DFT results

r2SCAN meta-GGA gives orthorhombic K₂CuTaSe₄ (Fddd) a r2SCAN electronic dielectric constant of 4.73.